DFT (r2SCAN) gives Y3Ir2In3 (P-62m) an E_form of -0.74 eV/atom.
DFT (r2SCAN) predicts that Dion–Jacobson layered perovskite RbCa2Ta3O10 has a volumetric mass density of 6.27 g/cc, an E_compound − E_competing phases of 38 meV/atom and an atomization energy per atom of 6.72 eV/atom.
r2SCAN, with a whole hole predicts that Y5Ge2O12 (C2/m) (element: O, hole: whole) (remark: may be 1 to 2 eV off in a magnet with no gap) has an O K-edge E0 (first inflection, FCH) of 531.9 eV, a position of the lowest-energy peak in the oxygen K-edge X-ray absorption spectrum calculated with a full 1s core hole of 536.2 eV and a photon energy of the most intense O 1s NEXAFS resonance with a full core hole of 536.2 eV.
DFT (r2SCAN) predicts that the (0001) surface of Sr2La2O5 (R-3m) has an adsorption energy (E_ads) of H2O of -0.54 eV.